First-principles data

## 3R-GaAgO$_{2}$, -1% uniaxial strain along [0001]
DFT (PBEsol) results
computed band-gap energy: 0.7 eV
lab value: unstrained GaAgO2 (α, delafossite, R-3m): band gap 2.38 eV

## Co$_{8}$MoCr in P4/m, No. 83
BEEF-vdW results
remark: doubtful
computed band-gap energy: 0.0 eV